When La3AgGa3Ge2 (P-62m) is calculated with DFT-r2SCAN, the unscreened intraband plasma energy is 2.70 eV, the minimum unscreened ħω_p over polarizations is 2.49 eV, the lowest-energy plasmon is 12.85 eV, the −Re(ε)/Im(ε) at a wavelength of 633 nm is 0.04, the opaque-surface solar absorptance α_sol is 41 % and the VLT (10 nm film) is 17 %.